First-principles data

GW (G₀W₀@r2SCAN) gives monoclinic AgCuGa2Te2Se2 in C2 a spectral weight of the quasiparticle peak at the VBM of 0.72 and a quasiparticle renormalization factor Z at the CBM of 0.77.
r2SCAN+U gives monoclinic ZnMn3O6 in P21/c a ⟨q_Bader⟩(Zn) of 1.38 e, a ⟨q_Bader⟩(Mn) of 1.90 e and a ⟨q_Bader⟩(O) of -1.18 e.
r2SCAN predicts that tetragonal Zr2FeNiIr2Al2 in P-4m2 has a ΔEf of -0.74 eV/atom.
r2SCAN+rVV10 predicts that orthorhombic LaSnSb3 in Pbcm has a shortest Sb–Sb bond length of 3.02 angstrom, a minimum Sn–Sb interatomic distance of 3.17 angstrom and a minimum La–Sb interatomic distance of 3.24 angstrom.
r2SCAN predicts that TbTiSi in P4/nmm has a wavelength at the reflectance minimum of 740 nm and a reflectivity at the bottom of the spectral dip of 43 %.
r2SCAN predicts that orthorhombic Sc2ZrOs3Si3 in Amm2 has a Fermi-level DOS projected onto Sc 3d orbitals (per eV per Sc atom) of 0.17, a Fermi-level DOS projected onto Zr 4d orbitals (per eV per Zr atom) of 0.25, a Fermi-level DOS projected onto Os 5d orbitals (per eV per Os atom) of 0.38 and a Fermi-level DOS projected onto Si 3p orbitals (per eV per Si atom) of 0.092.
r2SCAN gives hexagonal NdPdTl in P-62m a density of states at the Fermi level with spin-orbit coupling of 0.70 per eV per atom.
r2SCAN gives hexagonal Nd2Fe12P7 in P-6 a mean atoms-in-molecules (AIM) basin volume for Nd of 17.0 Å^3, a mean atoms-in-molecules (AIM) basin volume for Fe of 10.9 Å^3 and a mean atoms-in-molecules (AIM) basin volume for P of 16.0 Å^3.